DFT results

Compound & Symmetry & Functional & Result \\
\hline
NaCuUS$_{3}$ & Cmcm, #63 & r²SCAN & Bader volume averaged over Na sites 10.2 Å^3; Bader volume averaged over Cu sites 13.1 Å^3; Bader volume averaged over U sites 19.3 Å^3; Bader volume averaged over S sites 29.2 Å^3 \\
K$_{2}$AgVCl$_{6}$ & C2/m, #12 & r²SCAN+U+rVV10 & Bader volume averaged over K sites 21.4 Å^3; Bader volume averaged over Ag sites 19.8 Å^3; Bader volume averaged over V sites 9.3 Å^3; Bader volume averaged over Cl sites 29.7 Å^3 \\
PbMgO$_{3}$ & R3c, #161 & r²SCAN & Bader volume averaged over Pb sites 14.3 Å^3; Bader volume averaged over Mg sites 4.7 Å^3; Bader volume averaged over O sites 13.8 Å^3 \\
YHfSn & P4/nmm, #129 & r²SCAN & Bader volume averaged over Y sites 17.9 Å^3; Bader volume averaged over Hf sites 21.4 Å^3; Bader volume averaged over Sn sites 38.2 Å^3 \\
BaSnTe2 & P21/c & r²SCAN+rVV10 & Bader volume averaged over Ba sites 28.7 Å^3; Bader volume averaged over Sn sites 31.1 Å^3; Bader volume averaged over Te sites 44.7 Å^3 \\
MgFeRh$_{14}$ & P4/mmm, #123 & r²SCAN & Bader volume averaged over Mg sites 4.8 Å^3; Bader volume averaged over Fe sites 10.2 Å^3; Bader volume averaged over Rh sites 14.7 Å^3 \\
SnH2F2 & P21 & r²SCAN+rVV10 & Bader volume averaged over Sn sites 25.7 Å^3; Bader volume averaged over H sites 7.8 Å^3; Bader volume averaged over F sites 14.9 Å^3 \\
C$_{6}$H$_{8}$N$_{6}$O$_{4}$ & P$\bar{1}$, #2 & r²SCAN+rVV10 & Bader volume averaged over C sites 6.9 Å^3; Bader volume averaged over H sites 3.9 Å^3; Bader volume averaged over O sites 16.1 Å^3; Bader volume averaged over N sites 12.2 Å^3 \\